vdW-DF2 predicts that CoCu3 (space group R-3m) (-4.5% biaxial strain in the (11-20) plane) has a net magnetic moment μ of 0.40 μB/atom.
PW91 predicts that Sr2RuNbO6 (space group P4/mmm) (-1% uniaxial strain along [110]) (remark: doubtful) has a spin polarization near the Fermi level of -46.27 %.
PET-OMAD-S (machine-learned potential) predicts that 2H-silver (-3.6% biaxial strain in the (0001) plane, other dimensions held) has a strain-induced change in total energy of 43.10 meV/atom and a mean in-plane stress σ_∥ (positive = tensile) of -12.84 GPa.
rev-vdW-DF2 gives NbSnS2Se2 (space group Cm) an electronic density of states near the Fermi level (within about 0.2 eV) of 0.454 states/eV per atom.
PBE gives In4P2AsSb (space group Amm2) a lattice constant a of 4.368 Å, a unit cell dimension b of 8.749 Å, a c lattice constant of 12.40 Å, a D_calc of 5.032 g/cm3 and an average nearest-neighbor distance ⟨d_NN⟩ of 2.641 Å.
PBE gives TaGe (space group F-43m) an electronic density of states near the Fermi level (within about 0.2 eV) of 0.845 states/eV per atom and an avg. Fermi velocity v_F of 3.695 10⁵ m/s.
PBE gives TiWO5 (space group I4mm) a V/N of 17.7 Å^3/atom.
PBEsol predicts that Li2SrSnS4 (space group I-42m) (-1.2% uniaxial strain along [100]) (remark: without LO-TO splitting) has a highest-frequency Γ mode without LO–TO splitting of 388 cm^-1.